First-principles data

Within PBEsol, FrAgSnCl$_4$F$_2$ (C2) is found to have a volume per atom of 29.3 Å^3/atom.
ordered Sc$_{0.5}$Al$_{0.5}$N (P4/nmm) was studied in r2SCAN+rVV10, where its volume per atom equals 9.9 Å^3/atom.
Within r2SCAN, ordered Mg$_{0.5}$Zn$_{0.5}$Zr$_2$ (P4/mmm) (remark: doubtful: it relaxed to a cell whose proportions differ from the given one's by over 8%) is found to have a volume per atom of 21.9 Å^3/atom.
Within r2SCAN, Nb5Mo4 (I4/mmm) is found to have a volume per atom of 16.8 Å^3/atom.